orthorhombic MnNiAu [#63]
functional: r2SCAN
Fermi-level density of states: 0.38 per eV per atom

monoclinic Y₅Se₂S₅ [#12]
functional: r2SCAN
Fermi-level density of states: 0.12 per eV per atom

tetragonal HfFe₄B₄ [#137]
functional: r2SCAN
Fermi-level density of states: 0.29 per eV per atom

rhombohedral Ti₃Pd₄ [#148]
functional: r2SCAN
Fermi-level density of states: 0.80 per eV per atom

hexagonal SrY₅In₃ [#193]
functional: r2SCAN
Fermi-level density of states: 0.44 per eV per atom

MnCo2 [Cmcm]
functional: r2SCAN
Fermi-level density of states: 0.44 per eV per atom

tetragonal TaNi₁₂Ga₃ [#123]
functional: r2SCAN
Fermi-level density of states: 0.50 per eV per atom

orthorhombic La₃AlGe₂ [#62]
functional: r2SCAN
Fermi-level density of states: 0.57 per eV per atom

Sr3PdIn3 [C2/m]
functional: r2SCAN
Fermi-level density of states: 0.55 per eV per atom

Pd8AuSi2 [P1]
functional: r2SCAN
Fermi-level density of states: 0.40 per eV per atom

cubic V₆RhAu [#200]
functional: r2SCAN
Fermi-level density of states: 1.05 per eV per atom

monoclinic Mg₁₇IrAl₁₁ [#8]
functional: r2SCAN
Fermi-level density of states: 0.32 per eV per atom